## adsorbed cyclic C(CH2CH3)CH2CH2CH2CH on the IrAl(110) surface exposing both Al and Ir
rev-vdW-DF2 results
remark: this method missed its lab check
chemisorption or physisorption energy (negative if bound): -1.24 eV
formation energy relative to CH4(g) and H2(g): 4.64 eV

## zincblende GeSi, Ge-site Nb
DD-RSH-CAM results
upper limit of the stable charge-state range: 1 e
lowest stable defect charge state: -1 e

## gas-phase reaction TiCl4 + cyclo[CH2SiH2CH2SiH2] → Ti(CH2SiH2CH2SiH2Cl)Cl3, second reactant: a molecular model of a carbosilane ring of two Si; surface modeled: a low-k organosilicate
PBE0-D3(BJ)//ωB97X-D3(BJ) results
remark: not checked against measurements; another of the model's groups binds in the highest saddle, which may lie too low
enthalpy of activation at 298 K (singlet pathway, from separated reactants): 114.8 kJ/mol

## romarchite (tin monoxide), Au interstitial
r2SCAN+rVV10 with HSE06 band edges + a hydrogenic model with r2SCAN's band mass results
remark: an unsure finite-size correction; a lower state may be missing; spin-orbit coupling matters here, and is left out; less sure for a partly filled d or f shell; this method missed its lab check
transition level ε(0/+) measured from the VBM: 0.26 eV
transition level ε(0/+) measured down from the CBM: 0.01 eV